crystal & case & functional & remark & result \\
\hline
substrate-free HfO$_2$ film with a thickness of 6 cation layers, cut parallel to the (100) plane of the polar Pca21 crystal & polar axis c, 1×2 cell, bare, doped with 1 Ta for Hf and 1 N for O per 51 Å² cell, dopants in the second cation layer & r²SCAN on r²SCAN+rVV10 geometries & not checked against measurements; the doped film is only metastable & solution energy (taking up monoclinic TaON and giving off monoclinic HfO2) 0.328 eV per Ta; change on doping in the vacuum-level step (face near the dopants minus far face) -0.12 eV \\
a free-standing (100) film of 6 cation layers cut from polar orthorhombic (Pca21) Hf0.5Zr0.5O2 & polar axis c, Hf and Zr in alternate planes, 1×2 cell, bare, doped with 1 Ta for Hf and 1 N for O per 51 Å² cell, dopants in the middle layers & r²SCAN+rVV10 & not checked against measurements; the doped film is only metastable & solution energy (taking up monoclinic TaON and giving off monoclinic HfO2) 0.527 eV per Ta \\